Simulation summary

With r2SCAN+SOC, we obtain for Pb substituting for Cu (6-fold site) in BaCu4P2 (R-3m) (1 in 16) a DOS near E$_{F}$ (about ±0.4 eV) of 0.219 states/eV per atom.

With r2SCAN, we obtain for the $\mathrm{Bi_{Zr}}$ defect in Zr$_{3}$O (P6$_{3}$22) (1 out of 18) a DOS near E$_{F}$ (about ±0.4 eV) of 0.649 states/eV per atom.

Calculations on Zr$_{3}$IrN (Cmcm) with HSE03 yield a DOS near E$_{F}$ (about ±0.4 eV) of 0.424 states/eV per atom.

Calculations on Y$_{2}$Rh$_{5}$P$_{2}$ (P4/mmm) with MS-B86bl yield a DOS near E$_{F}$ (about ±0.4 eV) of 0.445 states/eV per atom.

Calculations on Zn substituting for Fe in Sr3Fe2GaO9 (P-3m1) (1 in 6) with PBEsol yield a DOS near E$_{F}$ (about ±0.4 eV) of 0.201 states/eV per atom, a DOS spin polarization near E$_{F}$ of -30.46 %, a net spin magnetic moment per cell of 15.02 Bohr magnetons and a maximum local spin moment of 2.240 Bohr magnetons.

Calculations on Ba$_{2}$Cu$_{4}$Zn$_{5}$ (C2/m) with HSE06 yield a DOS near E$_{F}$ (about ±0.4 eV) of 0.397 states/eV per atom.

Calculations on V8Ga2PbSi (I4/mmm) with rSCAN yield a DOS near E$_{F}$ (about ±0.4 eV) of 0.705 states/eV per atom.

As measured, MnCo2Ge (Fm-3m) has an ordered moment of 3.61 μB (for Mn, spin moment, neutron scattering). With SOGGA, we obtain for full-Heusler MnCo$_{2}$Ge a DOS near E$_{F}$ (about ±0.4 eV) of 0.410 states/eV per atom and a maximum local spin moment of 3.010 Bohr magnetons.

With vdW-DF3-opt2, we obtain for hP12-WB$_{2}$ (P6$_{3}$/mmc) a DOS near E$_{F}$ (about ±0.4 eV) of 0.265 states/eV per atom.

Calculations on TiAg$_{2}$Al$_{9}$ (P4/mmm) with OFR2 yield a DOS near E$_{F}$ (about ±0.4 eV) of 0.408 states/eV per atom.

With PBEsol, we obtain for Ti5Ru2C3 (R-3m) a DOS near E$_{F}$ (about ±0.4 eV) of 0.546 states/eV per atom.

With r2SCAN+rVV10, we obtain for La$_{2}$Au$_{3}$AgSi$_{4}$ (P-4m2) a DOS near E$_{F}$ (about ±0.4 eV) of 0.305 states/eV per atom.